First-principles data

When Tl₂SBr₅Cl [#107] is calculated with DFT (LDA), the highest Γ-point phonon frequency of the simulation cell is 320.1 cm-1.